First-principles data

Crystal	System	Method	d_min(H-Au) at the H solute [Å]	Bader charge of the hydrogen solute [e]	Voronoi cell volume of the H solute [Å³]
H segregated at the Σ5 (210)[001] symmetric tilt grain boundary in fcc Au	most favorable segregation site, 1 solute per 0.76 nm²	r2SCAN	1.78	-0.03	12.9